Simulation summary

With HSE06 on r2SCAN geometries, we obtain for a Zn atom (bonded to 4 O; 1.72 Å from the defect) at an O vacancy (charge +2; the missing O was bonded to 1 Ga and 3 Zn; nearest metals Zn at 1.7 Å, Zn at 2.4 Å, Ga at 2.4 Å, Zn at 3.0 Å and Ga at 3.3 Å) in amorphous In-Ga-Zn-O (In:Ga:Zn = 1:1:2) (remark: such values missed their lab check; a learned potential made the glass; includes a lasting rearrangement of the glass) a ⁶⁷Zn NMR quadrupolar coupling parameter C_Q of -19.7 MHz.
Calculations on a Zn atom (with a share of the trapped electrons; neighbours O at 1.94, 2.05 and 2.08 Å; nearest metal Zn at 2.41 Å; 1.74 Å from the defect) at an O vacancy with one H 3.7 Å away (charge -1; as H on metal; the missing O was bonded to 1 In and 2 Zn; the metals nearest to the vacant site are Zn at 1.7 Å, In at 1.8 Å, Zn at 1.8 Å, Zn at 3.0 Å and In at 3.4 Å) in amorphous InZnO_x (In/Zn = 2/1) with HSE06 on r2SCAN geometries (remark: such values missed their lab check; a learned potential made the glass; it may ionize in a larger cell; metals trap two of the electrons, and in HSE06 such forms are almost never as stable as charge +1; the sign means little, as η is near 1) yield a ⁶⁷Zn NMR quadrupolar coupling parameter C_Q of 13.4 MHz and a quadrupole asymmetry parameter η of 0.95.
With LAK on r2SCAN geometries, we obtain for a Zn atom (bonded to 5 O; 3.78 Å from the defect) at interstitial H (charge -1; as H on metal; nearest metals Zn at 1.7 Å, In at 1.9 Å, Zn at 2.6 Å, In at 3.2 Å and In at 3.3 Å) in amorphous In-Ga-Zn-O (In:Ga:Zn = 5:1:3) (remark: such values missed their lab check; a learned potential made the glass; usually not the lowest form at this charge; includes a lasting rearrangement of the glass) a ⁶⁷Zn NMR quadrupolar coupling parameter C_Q of -7.6 MHz.
Calculations on a Zn atom (with a share of the trapped electrons; neighbours O at 1.88 and 2.01 Å; nearest metal Ga at 2.34 Å; 1.53 Å from the defect) at an O vacancy (charge 0; the missing O was bonded to 2 Ga and 1 Zn; nearest metals Zn at 1.5 Å, Ga at 1.9 Å, Ga at 2.4 Å, Ga at 2.9 Å and Zn at 3.2 Å) in amorphous GaZnO_x (Ga/Zn = 1/2) with r2SCAN (remark: such values missed their lab check; a learned potential made the glass; includes a lasting rearrangement of the glass) yield a ⁶⁷Zn NMR quadrupolar coupling parameter C_Q of 48.0 MHz and a quadrupole asymmetry parameter η of 0.34.
Calculations on a Zn atom (bonded to 4 O and 1 H; to 4 O without the defect; 1.67 Å from the defect) at an O vacancy holding one H (charge +1; as H on metal; the missing O was bonded to 2 Ga and 2 Zn; nearest metals Zn at 1.7 Å, Ga at 1.9 Å, Ga at 2.3 Å, Zn at 2.4 Å and Ga at 3.4 Å) in amorphous In-Ga-Zn-O (In:Ga:Zn = 1:3:2) with r2SCAN (remark: such values missed their lab check; a learned potential made the glass) yield a ⁶⁷Zn NMR quadrupolar coupling parameter C_Q of -15.2 MHz and a quadrupole asymmetry parameter η of 0.70.
Calculations on a Zn atom (bonded to 4 O; 2.59 Å from the defect) at an O vacancy holding two H (charge +2; as one H on metal and a hydroxyl; the missing O was bonded to 2 Ga and 1 Zn; nearest metals Zn at 1.7 Å, Ga at 1.8 Å, Ga at 3.0 Å, Ga at 3.1 Å and Ga at 3.6 Å) in amorphous GaZnO_x (Ga/Zn = 1/1) with HSE06 on r2SCAN geometries (remark: such values missed their lab check; a learned potential made the glass; includes a lasting rearrangement of the glass) yield a ⁶⁷Zn NMR quadrupolar coupling parameter C_Q of -14.8 MHz.
Calculations on a Zn atom (bonded to 4 O; 2.34 Å from the defect) at interstitial H (charge +1; as a hydroxyl; nearest metals Ga at 2.3 Å, Zn at 2.3 Å, Ga at 2.7 Å, Ga at 3.0 Å and Ga at 3.6 Å) in amorphous GaZnO_x (Ga/Zn = 5/1) with HSE06 on r2SCAN geometries (remark: such values missed their lab check; a learned potential made the glass) yield a ⁶⁷Zn NMR quadrupolar coupling parameter C_Q of -16.8 MHz.
With LAK on r2SCAN geometries, we obtain for a Zn atom (bonded to 3 O; to 4 O without the defect; 2.43 Å from the defect) at interstitial H (charge -1; as a hydroxyl; nearest metals Zn at 2.4 Å, Zn at 2.4 Å, Zn at 2.4 Å, Zn at 2.6 Å and Zn at 2.7 Å) in amorphous InZnO_x (In/Zn = 1/5) (remark: such values missed their lab check; a learned potential made the glass; metals trap two of the electrons, and in HSE06 such forms are almost never as stable as charge +1; includes a lasting rearrangement of the glass) a ⁶⁷Zn NMR quadrupolar coupling parameter C_Q of 24.2 MHz.
With LAK on r2SCAN geometries, we obtain for a Zn atom (bonded to 4 O at 1.90 to 2.02 Å) in amorphous In-Ga-Zn-O (In:Ga:Zn = 1:1:4) (quenched, defect-free, sample ID 5) (remark: such values missed their lab check; a learned potential made the glass) a ⁶⁷Zn NMR quadrupolar coupling parameter C_Q of 17.9 MHz.
Calculations on a Zn atom (bonded to 4 O; 3.67 Å from the defect) at an O vacancy (charge +2; the missing O was bonded to 4 Zn; nearest metals Zn at 2.0 Å, Zn at 2.4 Å, Zn at 2.8 Å, Zn at 2.8 Å and Zn at 3.1 Å) in amorphous InZnO_x (In/Zn = 1/2) with LAK on r2SCAN geometries (remark: such values missed their lab check; a learned potential made the glass; includes a lasting rearrangement of the glass) yield a ⁶⁷Zn NMR quadrupolar coupling parameter C_Q of 21.7 MHz.
Calculations on a Zn atom (bonded to 4 O; 3.84 Å from the defect) at an O vacancy holding two H (charge +2; as one H on metal and a hydroxyl; the missing O was bonded to 3 In and 1 Zn; nearest metals In at 2.2 Å, In at 2.4 Å, Zn at 2.5 Å, In at 3.1 Å and In at 3.2 Å) in amorphous In-Ga-Zn-O (In:Ga:Zn = 1:3:6) with LAK on r2SCAN geometries (remark: such values missed their lab check; a learned potential made the glass) yield a ⁶⁷Zn NMR quadrupolar coupling parameter C_Q of 20.8 MHz.
With r2SCAN with semicore states, we obtain for a Zn atom (bonded to 4 O at 1.91 to 2.05 Å) in amorphous InZnO_x (In/Zn = 1/1) (quenched, defect-free, sample ID 7) (remark: such values missed their lab check; a learned potential made the glass) a ⁶⁷Zn NMR quadrupolar coupling parameter C_Q of 27.2 MHz.
With LAK on r2SCAN geometries, we obtain for a Zn atom (bonded to 4 O; 2.74 Å from the defect) at an O vacancy holding one H (charge +1; as H on metal; the missing O was bonded to 4 Zn; nearest metals Zn at 1.8 Å, Zn at 1.9 Å, Zn at 2.6 Å, Zn at 2.7 Å and Zn at 3.1 Å) in amorphous GaZnO_x (Ga/Zn = 1/5) (remark: such values missed their lab check; a learned potential made the glass; the sign means little, as η is near 1) a ⁶⁷Zn NMR quadrupolar coupling parameter C_Q of -25.2 MHz.
Calculations on a Zn atom (neighbours O at 1.90, 2.01 and 2.05 Å; H at 1.62 Å; nearest metal Zn at 2.97 Å; 1.62 Å from the defect) at an O vacancy holding one H (charge -1; as H on metal; the missing O was bonded to 2 In and 1 Zn; nearest metals Zn at 1.9 Å, In at 2.1 Å, In at 2.2 Å, Zn at 2.6 Å and Zn at 2.9 Å) in amorphous InZnO_x (In/Zn = 1/3) with LAK on r2SCAN geometries (remark: such values missed their lab check; a learned potential made the glass; it may ionize in a larger cell; metals trap two of the electrons, and in HSE06 such forms are almost never as stable as charge +1) yield a ⁶⁷Zn NMR quadrupolar coupling parameter C_Q of -24.3 MHz and a quadrupole asymmetry parameter η of 0.15.
With LAK on r2SCAN geometries, we obtain for a Zn atom (bonded to 4 O; 3.25 Å from the defect) at interstitial H (charge +1; as a hydroxyl; nearest metals In at 2.5 Å, Zn at 2.6 Å, In at 2.6 Å, Zn at 2.7 Å and Zn at 2.8 Å) in amorphous In-Ga-Zn-O (In:Ga:Zn = 2:1:3) (remark: such values missed their lab check; a learned potential made the glass) a ⁶⁷Zn NMR quadrupolar coupling parameter C_Q of -21.7 MHz.
Calculations on a Zn atom (bonded to 4 O at 1.92 to 2.03 Å) (the higher in coupling of 2 such) in amorphous In-Ga-Zn-O (In:Ga:Zn = 5:1:6) (quenched, defect-free, sample ID 6) with LAK on r2SCAN geometries (remark: such values missed their lab check; a learned potential made the glass) yield a ⁶⁷Zn NMR quadrupolar coupling parameter C_Q of 12.7 MHz.
With HSE06 on r2SCAN geometries, we obtain for a Zn atom (bonded to 4 O; 2.59 Å from the defect) at interstitial H (charge -1; as a hydroxyl; nearest metals Ga at 2.4 Å, Zn at 2.5 Å, Zn at 2.6 Å, Zn at 2.6 Å and Ga at 2.7 Å) in amorphous GaZnO_x (Ga/Zn = 2/1) (remark: such values missed their lab check; a learned potential made the glass; metals trap two of the electrons; includes a lasting rearrangement of the glass) a ⁶⁷Zn NMR quadrupolar coupling parameter C_Q of -16.3 MHz.